With r2SCAN, we obtain for substitutional nitrogen on the phosphorus site (site 3 of 4) in In7P4As2Sb (Cm) (1/12 substitution) a lattice parameter along the a axis of 7.347 Å, a length of lattice vector b of 4.243 Å, a unit-cell parameter c of 24.52 Å, an average bond length at the dopant site (4 nearest neighbors) of 2.266 Å and a per-atom volume change ΔV/V0 of -2.305 %.
Calculations on In2Al2P3As (P3m1) with r2SCAN yield a lattice parameter along the a axis of 4.049 Å and a unit-cell parameter c of 13.34 Å.
Calculations on substitutional aluminum on the iron site in Fe2GaSi (P4/mmm) (1/16 substitution) with PBEsol yield a lattice parameter along the a axis of 2.781 Å, a unit-cell parameter c of 5.718 Å, an average bond length at the dopant site (14 nearest neighbors) of 2.629 Å and a per-atom volume change ΔV/V0 of 1.857 %.
With r2SCAN, we obtain for Ti4SnPN2 (P-6m2) a lattice parameter along the a axis of 3.137 Å, a unit-cell parameter c of 12.44 Å, a ρ of 5.782 g/cm3, a mean nearest-neighbour (NN) spacing of 2.264 Å and a minimum interatomic distance of 2.102 Å.
With r2SCAN, we obtain for Al substituting for Hg (site 2 of 2) in HgZn3SeTe3 (R3m) (16.7% Al) a lattice parameter along the a axis of 4.308 Å, a unit-cell parameter c of 85.42 Å, an average bond length at the dopant site (4 nearest neighbors) of 2.615 Å and a per-atom volume change ΔV/V0 of -0.507 %.
Calculations on substitutional niobium on the calcium site in CaAl2O4 (P21/m) (1/4 substitution) with HSE06 yield a lattice parameter along the a axis of 5.527 Å, a length of lattice vector b of 3.742 Å, a unit-cell parameter c of 7.042 Å, an average bond length at the dopant site (7 nearest neighbors) of 2.382 Å and a per-atom volume change ΔV/V0 of -1.077 %.
With r2SCAN+D3(BJ), we obtain for Ga6TeSe5 (P3m1) a lattice parameter along the a axis of 3.812 Å and a unit-cell parameter c of 24.27 Å.
With r2SCAN, we obtain for substitutional cadmium on the indium site (site 1 of 2) in InBP2 (P3m1) (1/8 substitution) a lattice parameter along the a axis of 3.612 Å, a unit-cell parameter c of 12.72 Å, an average bond length at the dopant site (4 nearest neighbors) of 2.454 Å and a per-atom volume change ΔV/V0 of -1.231 %.
With r2SCAN, we obtain for substitutional silicon on the cobalt site in C15 NbCo2 (Fd-3m) (1/16 substitution) a lattice parameter along the a axis of 6.684 Å, an average bond length at the dopant site (6 nearest neighbors) of 2.346 Å and a per-atom volume change ΔV/V0 of 0.416 %.
With r2SCAN, we obtain for Y3FeAl3Sn2 (P-62m) a lattice parameter along the a axis of 7.228 Å and a unit-cell parameter c of 4.285 Å.
With r2SCAN, we obtain for substitutional aluminum on the platinum site in ZrMnPt2 (I4/mmm) (1/16 substitution) a lattice parameter along the a axis of 4.100 Å, a unit-cell parameter c of 7.840 Å, an average bond length at the dopant site (12 nearest neighbors) of 2.847 Å and a per-atom volume change ΔV/V0 of 0.052 %.
Calculations on Mg3Ag3Zn2 (P-1) with PBEsol yield a lattice parameter along the a axis of 3.543 Å, a length of lattice vector b of 4.343 Å and a unit-cell parameter c of 9.170 Å.